DFT results

Task: estimate the LAK ΔSCF on r2SCAN geometries result for the nearest metal to an H on metal at an O vacancy holding one H (charge -1; with two electrons trapped on metals) in amorphous InGaZnO4 generated with a cooling rate of 3 K/ps (remark: not checked against measurements; a learned potential made the glass; without the cell's charged background, about 0.2 eV higher per unit of positive charge; some sites may ionize in a larger cell; most sites are probably less stable than at charge +1).
Answer: ΔEB(Zn 2p) relative to the Zn average in the defect-free film (mean of 7 sites where the atom is Zn) 0.06 eV, min. ΔBE(Zn 2p) (7 Zn sites, vs. mean Zn BE of the defect-free film) -0.43 eV and Zn 2p BE shift vs. the defect-free film's Zn mean (highest of 7 sites occupied by Zn) 0.29 eV